Calculated properties

[r2SCAN] Mo3Si (Pm-3n), Pd migration by the vacancy mechanism, on Mo's site, paired with a vacancy of Mo (remark: this method missed its lab check; an upper bound): activation energy of diffusion at a fixed vacancy concentration = 1.95 eV